Simulation summary

Compound	Space group	Method	Cell volume per atom [Å³ per atom]
hexagonal Zn3PbTe4	P6_3mc	MACE-MPA-0 (machine-learned potential)	34.2
trigonal Ge5Si	P3m1	Tersoff (force field)	22.2